Simulation summary

According to MACE-MPA-0 (machine-learned potential), trigonal K2AgIrCl6 [P-3m1, No. 164] (+0.5% strain applied along the [1-100] axis) has a lowest zone-center optical phonon frequency (negative if imaginary) of -30.54 cm^-1.
At the HSE06 level, rhombohedral CdTi2C [R3m, No. 160] shows a computed band gap of 0.0 eV.
At the PET-MAD-S 1.6 (machine-learned potential) level, RaN2 [C2/c] (remark: without LO-TO splitting) shows a maximum zone-center phonon frequency (no LO-TO splitting) of 1332 cm^-1.
According to r2SCAN, rhombohedral Li2LuO6I [R-3, No. 148] (under 8 GPa pressure) (remark: without LO-TO splitting) has a maximum zone-center phonon frequency (no LO-TO splitting) of 801 cm^-1.
According to PBEsol, tetragonal lithium thiogallate [I-42d, No. 122] (remark: without LO-TO splitting) has a maximum zone-center phonon frequency (no LO-TO splitting) of 380 cm^-1.
At the r2SCAN level, trigonal ZnSbAs [P3m1, No. 156] (with the lattice vectors of HgSbAs) (remark: doubtful) shows an average distance from the Zn site to its 6 nearest neighbors of 3.169 Å.
According to GFN1-xTB (tight binding), orthorhombic In2Al2NP3 [Pmm2, No. 25] (-1.5% strain applied along the [010] axis) has a ΔE vs. the undeformed cell of 1.306 meV atom⁻¹ and a stress along the uniaxial loading direction (positive for tension) of -1.295 GPa.
According to LDA, double perovskite Ba2YSbO6 [Fm-3m, No. 225] (remark: without LO-TO splitting) has a maximum zone-center phonon frequency (no LO-TO splitting) of 765 cm^-1.